Ta6WMo5 [Immm] by optB86b-vdW → DOS near EF (about ±0.4 eV) 0.753 states/eV per atom